TiAlSe [P4/nmm], using the ZrAlSe cell parameters; DFT-r2SCAN (remark: without LO-TO splitting); ω_max(Γ): 378 1/cm
aluminum (Al) [R-3m]; DFT-PBEsol (remark: without LO-TO splitting); ω_max(Γ): 421 1/cm
Al3GaSb2Bi2 [Fmm2], -1% strain applied along the [010] axis; DFT-r2SCAN (remark: without LO-TO splitting); ω_max(Γ): 322 1/cm
PtCu2Al [P4/mmm]; DFT (LDA) (remark: without LO-TO splitting); ω_max(Γ): 292 1/cm
Al5PAsSb3 [Imm2]; PET-OMAD-S (machine-learned potential) (remark: without LO-TO splitting); ω_max(Γ): 387 1/cm
In3GaAlN5 [R3m], (10-10) in-plane biaxial strain of +3%, no out-of-plane cell relaxation; DFT-PBEsol (remark: without LO-TO splitting); ω_max(Γ): 694 1/cm
ordered Cs0.5Na0.5Cl [P4/nmm]; MACE-MPA-0+D3(BJ) (machine-learned potential) (remark: without LO-TO splitting); ω_max(Γ): 233 1/cm
BaCaOSe [P63mc]; DFT-HSE06 (remark: without LO-TO splitting); ω_max(Γ): 549 1/cm
CaMg5Se6 [C2/m], 4 GPa; DFT-PBEsol (remark: without LO-TO splitting); ω_max(Γ): 332 1/cm
Lu2PdAg [P4/mmm]; DFT-PBEsol (remark: without LO-TO splitting); ω_max(Γ): 129 1/cm
ZrTi2S5Se [P3m1]; r²SCAN+D3(BJ) (remark: without LO-TO splitting); ω_max(Γ): 379 1/cm
Zr2CoNi [P21/m], (001)-plane biaxial strain: +0.5%; MACE-MPA-0 (machine-learned potential) (remark: without LO-TO splitting); ω_max(Γ): 188 1/cm
TaVTi4Ga2 [I4/mmm], (001)-plane biaxial strain: -1%; DFT-r2SCAN (remark: without LO-TO splitting); ω_max(Γ): 278 1/cm
Ti6O [P-31m], +1% uniaxial strain along [11-20]; DFT-PBEsol (remark: without LO-TO splitting); ω_max(Γ): 516 1/cm
Zr4S3SeTe4 [P3m1]; r²SCAN+rVV10 (remark: without LO-TO splitting); ω_max(Γ): 294 1/cm
ordered In0.6Al0.4As [R3m], +1.5% strain applied along the [0001] axis; DFT-PBEsol (remark: without LO-TO splitting); ω_max(Γ): 351 1/cm
Sr2AuO4 [I4/mmm], using the Sr2CuO4 cell parameters; MACE-MPA-0 (machine-learned potential) (remark: without LO-TO splitting); ω_max(Γ): 786 1/cm
ordered AlAs0.5Sb0.5 [Pmm2]; DFT-r2SCAN (remark: without LO-TO splitting); ω_max(Γ): 367 1/cm
SiH3I [Pmn21], using the SiH3Br cell parameters; HSE06+D3 (remark: without LO-TO splitting); ω_max(Γ): 2272 1/cm
HfSn2PtS8 [C2/m], (100) in-plane biaxial strain of +3%, no out-of-plane cell relaxation; PET-OMAD-S (machine-learned potential) (remark: without LO-TO splitting); ω_max(Γ): 316 1/cm
Ca2Au2AsP [P3m1], +3.6% [0001]/[11-20] shear strain; DFT-PBEsol (remark: without LO-TO splitting); ω_max(Γ): 225 1/cm
BaZn3In [I4mm]; PET-MAD-S 1.6 (machine-learned potential) (remark: without LO-TO splitting); ω_max(Γ): 155 1/cm
Zn3Pt6CoNi2 [C2/m]; DFT-PBEsol (remark: without LO-TO splitting); ω_max(Γ): 243 1/cm
CuMg2GaS4 [I-4]; DFT-r2SCAN (remark: without LO-TO splitting); ω_max(Γ): 361 1/cm